First-principles data

Crystal  Space group  Theory  Minimum distance from Pd to any other atom [Å]
PdTeSe  P2₁/m  DFT (r2SCAN)  2.571